Computed values

lanthanum yttrium oxide (Imma), +2% biaxial strain in the (100) plane | DD-r2SCANH | calculated band gap 5.77 eV